DFT results

## orthorhombic BaNb<sub>2</sub>O<sub>6</sub> (space group Pbam)
PBEsol results
heat of formation: -2.93 eV/atom

## orthorhombic Cd<sub>2</sub>PtO<sub>4</sub> (space group Pbam), on the lattice of Ca2PtO4
TASK results
calculated energy gap: 1.59 eV

## monoclinic Sr<sub>2</sub>LuSbO<sub>6</sub> (space group C2/m)
r²SCAN+D3(BJ)-ATM results
mean electronic dielectric constant ε<sub>∞</sub>: 3.765
long-wavelength index of refraction (isotropic average): 1.940

## YAlI4 (space group C2/m)
rVV10 results
harmonic average of the effective mass of holes over crystal directions: 0.419 m_0
shear modulus (VRH average): 8.04 GPa
Hill-averaged Young's modulus: 20.36 GPa
ν (Hill average): 0.267

## tetragonal Li<sub>2</sub>TeBr<sub>4</sub>I<sub>2</sub> (space group I4/m)
HSE06 results
average electron effective mass: 0.36 m_0

## orthorhombic TiPt<sub>4</sub>Al (space group Cmmm)
PBEsol results
volume: 14.8 Å³/atom

## tetragonal Nb<sub>2</sub>Ga (space group I4/mmm)
r²SCAN results
heat of formation: -0.24 eV/atom

## rhombohedral LaTaAs<sub>2</sub> (space group R-3m)
PBEsol results
DOS near E<sub>F</sub> (about ±0.2 eV): 0.397 states/eV per atom
Fermi velocity averaged over the Fermi surface: 4.206 10⁵ m/s
shear modulus (VRH average): 54.93 GPa
Hill-averaged Young's modulus: 141.9 GPa
second-order elastic constant C<sub>11</sub>: 180.8 GPa
second-order elastic constant C<sub>12</sub>: 63.22 GPa